Q: What does MS0 give for Ta2WMo5N8 (space group P3m1)?
A: The density of states within about 0.4 eV of the Fermi level is 0.342 states/eV per atom.